Calculated properties

Al7P4As3 [R3]; PET-MAD-S 1.6 (machine-learned potential); stiffness matrix element C44 38.89 GPa; highest Γ-point phonon frequency of the simulation cell 422.1 1/cm; ν_VRH 0.251; empirically predicted hardness HV 6.640 GPa; longitudinal sound speed in the polycrystalline material 6.680 km/s; polycrystalline transverse sound velocity 3.852 km/s
Ba3La4O9 [R3]; MACE-MPA-0 (machine-learned potential); stiffness matrix element C44 21.29 GPa; ν_VRH 0.342; longitudinal sound speed in the polycrystalline material 4.663 km/s; polycrystalline transverse sound velocity 2.284 km/s; elastic-constant Debye temperature TD 280.8 K